Computed values

DFT-r2SCAN run on anatase TiO₂, +4.5% shear strain between [100] and [001] finished: energy relative to the unstrained cell = 3.657 meV/atom, shear stress = 2.294 GPa